First-principles data

## B at the Σ19 (116)[1-10] symmetric tilt grain boundary in bcc W, substituting for W 0.9 Å from the boundary plane, one solute atom per 0.62 nm²
r2SCAN results
remark: this method missed its lab check
solute binding energy relative to an interstitial site in bulk W, negative if bound: -2.80 eV